formula & symmetry & method & result \\
\hline
Lu2Hf2O7 & #12 & r²SCAN & B_0 119 GPa \\
ScCu4 & I4/m & r²SCAN & distance between nearest copper atoms 2.51 Å; Sc–Cu nearest-neighbor distance 2.68 Å \\